Computed values

Crystal & Case & Method & Remark & Result \\
\hline
w-aluminum nitride & substitutional Na on the Al site (Na_Al), charge +2, spin 1, about C3v symmetry, nucleus: Al with 4 N at 1.86 to 1.89 Å, 1.89 Å from the atom with the most spin, mean of 6 alike & PBEsol on HSE06 geometries & the ground state is unsure; may be spin-contaminated; the isotropic part lacks core polarization & isotropic ²⁷Al hyperfine coupling a -11.3 MHz; axial ²⁷Al hyperfine coupling b (A∥ = a + 2b) 0.41 MHz \\
anatase titanium dioxide & substitutional vanadium on the Ti site, charge 0, spin 1/2, about Cs symmetry, nucleus: V with 6 O at 1.77 to 2.08 Å, part of the defect and with the most spin & r2SCAN on HSE06 geometries & - & net spin on the atom (in its Voronoi cell) 0.948 electrons \\
gaseous RuBr(CO)2 & name: bromodicarbonylruthenium & binary-encounter-Bethe (BEB) theory on Hartree-Fock orbitals with an ωB97M-V threshold & not checked against measurements & electron-impact ionization rate coefficient (Maxwellian electrons, kT = 2 eV) 3.9e-16 m³/s \\
the aqueous conversion of [Hg(NO3)(OH)(H2O)2] (distorted seesaw, singlet, ligand bound by 1 O) to [Hg(NO3)(OH)(H2O)] (T-shaped, singlet, ligand bound by 1 O) & balanced by liquid water; ligand, in any protonation state: nitrate & LC-ωPBE-D3(BJ)/SMD//B3LYP-D4 with no outer waters & not checked against measurements & standard Gibbs energy change at 25 °C -7.7 kJ/mol \\
hydroxylated α-cristobalite SiO2(101) (4.9 OH/nm², single silanols) & etch step (*O)3SiF + H2O(g) → (*O)2SiF(OH) + *OH (H2O breaking the Si-O back bond; biaxially strained by +4%), cell area 1.76 nm² & r2SCAN+rVV10 & the reference surface relaxed to a lower form & length of the new Si-O bond in the product 1.63 Å; length of the new O-H bond in the product 0.96 Å \\
the gas-phase protolysis Sb(N(CH3)2)3 + N2H4 → Sb(N(CH3)2)2(NH2NH) + HN(CH3)2 & - & ωB97X-D3(BJ) & - & reaction entropy at 298 K and 1 bar 17.0 J/(mol K); zero-point contribution to the reaction enthalpy -0.5 kJ/mol \\
intergranular diffusion of Sn along the Σ5 (210)[001] symmetrical tilt boundary in fcc Rh & - & DFT (r2SCAN) & this method missed its lab check & migration barrier of the pair of substitutional Sn and a vacancy on Rh sites (along [001]) 1.59 eV; migration barrier of the pair of substitutional Sn and a vacancy on Rh sites (along [1-20]) 2.07 eV; migration barrier of the Sn interstitial or interstitialcy (along [001]) 1.30 eV; migration barrier of the Sn interstitial or interstitialcy (along [1-20]) 1.84 eV \\
Br-substituted rutile SnO2(110) (initially bare, 3.1 O/nm² replaced, 2 Br per O) & reaction O(surface) + Br2(g) → 2 Br(surface) + 1/2 O2(g), 1.29 nm² supercell & r2SCAN+rVV10 & not checked against measurements; sensitive to the slab's thickness & mean reaction energy (from zero up to this coverage) -0.78 eV \\
Al(CH3CH(CH2)CH3)2Cl adsorbed on Al-terminated D0₂₃-ZrAl3(110) & - & rev-vdW-DF2 & this method missed its lab check on binding energies; some starts fell apart, so it may be short-lived & harmonic free energy of adsorption at 10 Pa (200 °C) -0.17 eV; harmonic free energy of adsorption at 10 Pa (300 °C) 0.13 eV; harmonic free energy of adsorption at 10 Pa (400 °C) 0.43 eV \\
hexagonal (wurtzite) ZnO(10-10), starting from the bare surface, with 2 F in place of O at 0.7 per nm² & recoil ejection of ZnF from the surface, ZnF (bridging ligands included) kicked normal to and out of the surface, 2 Zn-O, 1 Zn-F and 1 F-Zn bonds to the surface, Zn lying 1.36 Å below the top atom, 1.34 nm² lateral cell, 0 K & DFT (r2SCAN) & - & mean length of its Zn-O bonds to the surface (before the kick) 1.94 Å; length of its Zn-F bond to the surface (before the kick) 2.10 Å; length of its F-Zn bond to the surface (before the kick) 2.08 Å; Zn-F bond length within the group (before the kick) 1.91 Å; total Bader charge of the group (before the kick) 0.62 e; Bader charge of the kicked Zn (before the kick) 1.36 e \\
amorphous gallium-zinc oxide (2:1 Ga:Zn) & O atom (neighbours Ga at 1.83 Å (which has 4 O), Ga at 1.83 Å (3 O), Zn at 1.99 Å (4 O); 3.3 Å from the defect) at an O vacancy (charge +1; the missing O was bonded to 2 Ga and 1 Zn; nearest metals Ga at 1.8 Å, Zn at 1.9 Å, Ga at 2.2 Å, Ga at 2.7 Å and Zn at 3.3 Å) & DFT (r2SCAN) & a learned potential made the glass; this form is never the stable one in HSE06 & net s spin on the atom (in its PAW sphere) 0.006 electrons; net p spin on the atom (in its PAW sphere) 0.057 electrons \\
Si(100)-(2×1), with one H on each dimer atom & band of the symmetric C-H stretch of CH3 bonded to C (one mode per cell) at the reacting site after the step Si-H* + Ru(EtCp)(dmpd) → Si-Ru(EtCp)* + Hdmpd (dmpd = 2,4-dimethylpentadienyl), 1.2 nm² cell & DFT (PBEsol) & not checked against measurements; the product may have lower forms & infrared intensity (per cell, field normal to the surface) 1.3 km/mol \\
ZrO2 with the monoclinic P21/c structure, Eu acceptors on 12.5% of the cation sublattice, O-site vacancies (3.12%) providing charge compensation & zero stress, one Zr28Eu4O62 special quasirandom structure (SQS) & DFT (LDA) & not checked against measurements; a more distorted form of the stress-free polar phase is lower & energy relative to the polar Pca21 phase -25.2 meV per formula unit \\
amorphous In-Ga-Zn-O (In:Ga:Zn = 1:3:2) & Zn atom (bonded to 4 O; 2.27 Å from the defect) at interstitial H (charge +1; as a hydroxyl; nearest metals Zn at 2.3 Å, Ga at 2.3 Å, Zn at 2.8 Å, Ga at 2.9 Å and Ga at 3.0 Å) & HSE06 on r2SCAN geometries & such values missed their lab check; a learned potential made the glass; includes a lasting rearrangement of the glass & quadrupole coupling C_Q of ⁶⁷Zn 13.1 MHz \\
bare tetragonal W2N(001), of the β-Mo2N type & ordered monolayer of the thiol C4H10S (R-SH → RS* + ½ H2, R = butyl), 3.64 molecules per nm², 2 per cell & r2SCAN+rVV10 on rev-vdW-DF2 geometries & this kind of calculation missed its lab check; such changes were mostly too negative & change in work function on coating -0.80 eV \\
one Br atom on free-standing monolayer 1H-WSe2 with two Se vacancies, one in each face and as close as they can be & at the transition state for passing through & r2SCAN+rVV10 & bonds of the sheet break open; new bonds form within the sheet; an electronic state is unsure & harmonic wavenumber of the guest with the sheet held still (highest mode) 283 cm-1; harmonic wavenumber of the guest with the sheet held still (2nd highest mode) 210 cm-1 \\